Calculated properties

MgAg$_3$In$_3$ in R$\bar{3}$
functional: r2SCAN
atomic volume: 22.2 Å3/atom

HfZrSi$_2$ in Pmc2$_1$
functional: r2SCAN
real dielectric function ε$_1$(633 nm): 0.68
dielectric loss factor ε″ at 633 nm wavelength: 19

YRuAl$_5$ in P4/mmm
functional: r2SCAN
shear elastic modulus: 74.0 GPa
Young's modulus of elasticity: 178 GPa
Poisson's ratio (μ): 0.21
D$_{calc}$: 4.26 g/cm3
B: 101 GPa
universal elastic anisotropy index: 0.13

RhGeS in P2$_1$
functional: r2SCAN
mean net atomic charge of Rh from Bader analysis: -0.04 e
mean net atomic charge of Ge from Bader analysis: 0.59 e
mean net atomic charge of S from Bader analysis: -0.55 e

Rb$_2$KTlF$_6$ in C2/m
functional: r2SCAN
mean net atomic charge of Rb from Bader analysis: 0.91 e
mean net atomic charge of K from Bader analysis: 0.89 e
mean net atomic charge of Tl from Bader analysis: 1.91 e
mean net atomic charge of F from Bader analysis: -0.77 e

Ce$_2$Te$_4$O$_{11}$ in C2/c
functional: r²SCAN+U
shortest Te–O distance: 1.84 Å
shortest Ce–O distance: 2.38 Å

La$_5$Sn$_2$N$_2$ in P4/mmm
functional: r²SCAN+rVV10
spectral position of the reflectivity minimum: 480 nm
dip reflectance: 40 %

CsZnInCl$_4$ in P2$_1$/m
functional: r²SCAN+rVV10 shifted to the HSE06 gap
direct optical absorption onset E$_{onset}$ at 1 μm⁻¹: 3.72 eV
calculated absorption edge offset above E$_g$: 0.03 eV
direct optical absorption onset E$_{onset}$ at 10 μm⁻¹: 3.86 eV
absorption coefficient at 589 nm from direct transitions: 0.00 per μm
ideal PCE at 0.5 μm absorber thickness (direct transitions only): 0.5 %